First-principles data

| Crystal | Symmetry | experimental value | Method | Least direct gap by evGW0 [eV] |
|---|---|---|---|---|
| SbAsTe3 | R3m | - | evGW0 from r²SCAN | 0.32 |
| Be3ZnO4 | I-42m | - | evGW0 from r²SCAN | 7.92 |
| Cs3ICl2 | P4/mmm | - | evGW0 from r²SCAN | 6.86 |
| GaCaSiN3 | Cc | - | evGW0 from r²SCAN | 5.58 |
| CdMgTe2 | I-42d | - | evGW0 from r²SCAN | 3.07 |
| La2TiO5 | Pnma | - | evGW0 from r²SCAN | 6.33 |
| CaCdGe2N4 | I-4 | - | evGW0 from r²SCAN | 2.96 |
| chalcopyrite ZnGeP2 | - | smallest direct gap 2.37 eV (chalcopyrite, 298 K) | evGW0 from r²SCAN | 2.19 |
| InTlP2 | I-42d | - | evGW0 from r²SCAN | 0.33 |
| SnGe6Si | I-42m | - | evGW0 from r²SCAN | 0.78 |
| alpha-GaLiO2 | - | GaLiO2 (Pna21): band gap 5.2 eV | evGW0 from r²SCAN | 7.38 |
| NbVO5 | Pnma | - | evGW0 from r²SCAN | 3.88 |
| LaZrTaO6 | Pna21 | - | evGW0 from r²SCAN | 6.48 |
| Si4CS6 | F-43m | - | evGW0 from r²SCAN | 3.10 |
| Sr2SeS | R-3m | - | evGW0 from r²SCAN | 4.90 |
| PtGe2O6 | P42/mnm | - | evGW0 from r²SCAN | 3.95 |